{"formula": "La2YNi", "sg": "P4mm", "case": "(110) slab, 9.8 Å slab", "xc": "r2SCAN+rVV10", "surface formation energy [J m-2]": 0.90}
{"formula": "AlSiP3", "sg": "Pnma", "case": "(100) slab, 5.9 Å slab", "xc": "PBEsol+D3(BJ)", "remark": "doubtful: it includes the strain energy of another functional's geometry", "surface formation energy [J m-2]": 0.92}
{"formula": "Fe5Al4Si", "sg": "P4/mmm", "case": "(110) slab, 8.0 Å slab", "xc": "BLYP", "remark": "doubtful: it includes the strain energy of another functional's geometry", "surface formation energy [J m-2]": 1.34}
{"formula": "UMoC2", "sg": "Pnma", "case": "(001) slab, 11.0 Å slab", "xc": "r2SCAN+D3(BJ)-ATM", "surface formation energy [J m-2]": 3.32}
{"formula": "ZrTiTe3", "sg": "P21/m", "case": "(010) surface, 5.7 Å film", "xc": "PET-MAD-S 1.6 (machine-learned potential)", "surface formation energy [J m-2]": 0.61}
{"formula": "ScAgCuIn", "sg": "F-43m", "case": "(110) slab, 9.2 Å slab", "xc": "PET-MAD-S 1.6 (machine-learned potential)", "surface formation energy [J m-2]": 1.22}
{"formula": "AgCu4", "sg": "P4/nmm", "case": "(110) slab, 7.6 Å slab", "xc": "PET-OMAD-S (machine-learned potential)", "surface formation energy [J m-2]": 1.58}
{"formula": "Sc3AsTe3", "sg": "P2_1/m", "case": "(010) slab, 3.9 Å slab", "xc": "DFT-LDA", "remark": "doubtful: it includes the strain energy of another functional's geometry", "surface formation energy [J m-2]": 0.79}
{"formula": "Cs2RbI3", "sg": "Immm", "case": "(100) surface, 5.3 Å film", "xc": "GGA-PBEsol", "surface formation energy [J m-2]": 0.14}
{"formula": "VRuO3", "sg": "P-1", "case": "(010) surface, 12.7 Å film", "xc": "r²SCAN", "remark": "doubtful", "surface formation energy [J m-2]": 1.71}
{"formula": "Ta6W5Ru", "sg": "Immm", "case": "(001) slab, 13.6 Å slab", "xc": "N12", "remark": "doubtful: it includes the strain energy of another functional's geometry", "surface formation energy [J m-2]": 3.36}
{"formula": "Rb5Au3O2", "sg": "Pbam", "case": "(100) surface, 14.6 Å film", "xc": "HSE", "surface formation energy [J m-2]": 0.22}
{"formula": "Ti4MoIr5", "sg": "P4/mmm", "case": "(110) slab, 8.1 Å slab", "xc": "PET-OMAD-S (machine-learned potential)", "surface formation energy [J m-2]": 2.54}
{"formula": "AgBiF4", "sg": "P4/mmm", "case": "(101) slab, 13.0 Å slab", "xc": "GGA-PBEsol", "surface formation energy [J m-2]": 0.27}
{"formula": "V2Fe3Si", "sg": "P63/mmc", "case": "(10-10) surface, 4.0 Å film", "xc": "MACE-MPA-0 (machine-learned potential)", "surface formation energy [J m-2]": 2.60}
{"formula": "W3Al8", "sg": "C2/m", "case": "(100) slab, 8.9 Å slab", "xc": "PET-MAD-S 1.6 (machine-learned potential)", "surface formation energy [J m-2]": 2.36}
{"formula": "CaBiO2Cl", "sg": "P2_1/m", "case": "(010) slab, 8.2 Å slab", "xc": "vdW-DF3-opt1", "remark": "doubtful: it includes the strain energy of another functional's geometry", "surface formation energy [J m-2]": 0.67}
{"formula": "CsKNa2Te2", "sg": "P-3m1", "case": "(10-10) slab, 4.6 Å slab", "xc": "HSE12", "remark": "doubtful: it includes the strain energy of another functional's geometry", "surface formation energy [J m-2]": 0.42}
{"formula": "LaCoSb2", "sg": "P4/nmm", "case": "(101) slab, 11.9 Å slab", "xc": "GGA-PBEsol", "surface formation energy [J m-2]": 0.85}
{"formula": "Ti3Ni5", "sg": "P4/mmm", "case": "(110) surface, 10.8 Å film", "xc": "SevenNet-l3i5 (machine-learned potential)", "surface formation energy [J m-2]": 1.41}
{"formula": "HfTiTaPd", "sg": "P4mm", "case": "(110) slab, 11.4 Å slab", "xc": "HSE", "remark": "doubtful: it includes the strain energy of another functional's geometry", "surface formation energy [J m-2]": 2.11}
{"formula": "GaAl4N5", "sg": "I-4", "case": "(100) slab, 7.0 Å slab", "xc": "GGA-PBEsol", "surface formation energy [J m-2]": 4.12}
{"formula": "K4InBr5", "sg": "I4/m", "case": "(001) surface, 13.1 Å film", "xc": "PBEsol+D3", "remark": "doubtful: it includes the strain energy of another functional's geometry", "surface formation energy [J m-2]": 0.21}
{"formula": "PdNiIn3", "sg": "P-3m1", "case": "(10-10) slab, 11.5 Å slab", "xc": "HISS", "remark": "doubtful: it includes the strain energy of another functional's geometry", "surface formation energy [J m-2]": 1.34}
{"formula": "Ta5Rh4Pt", "sg": "P4/mmm", "case": "(101) slab, 8.4 Å slab", "xc": "HSE", "remark": "doubtful: it includes the strain energy of another functional's geometry", "surface formation energy [J m-2]": 2.79}
{"formula": "TaW4Mo4", "sg": "I4/mmm", "case": "(100) slab, 4.7 Å slab", "xc": "HSE", "remark": "doubtful: it includes the strain energy of another functional's geometry", "surface formation energy [J m-2]": 4.36}
{"formula": "Ta2Ni3", "sg": "P4/nmm", "case": "(100) slab, 4.7 Å slab", "xc": "HSE", "remark": "doubtful: it includes the strain energy of another functional's geometry", "surface formation energy [J m-2]": 3.18}
{"formula": "V5Ir", "sg": "Cmmm", "case": "(100) slab, 4.3 Å slab", "xc": "PET-MAD-S 1.6 (machine-learned potential)", "surface formation energy [J m-2]": 2.79}
{"formula": "L12 TaCo3", "sg": "Pm-3m", "case": "(311) slab, 5.4 Å slab", "xc": "HSE", "remark": "doubtful: it includes the strain energy of another functional's geometry", "surface formation energy [J m-2]": 1.68}
{"formula": "Pt2Cu13", "sg": "P-1", "case": "(100) slab, 10.6 Å slab", "xc": "EAM (force field)", "surface formation energy [J m-2]": 1.86}
{"formula": "Rb2Cu2HfTe4", "sg": "C2/m", "case": "(110) slab, 11.9 Å slab", "xc": "HSE", "remark": "doubtful: it includes the strain energy of another functional's geometry", "surface formation energy [J m-2]": 0.23}
{"formula": "Cd3Zn2SeTe4", "sg": "I-4m2", "case": "(100) slab, 6.6 Å slab", "xc": "MACE-MPA-0 (machine-learned potential)", "surface formation energy [J m-2]": 0.19}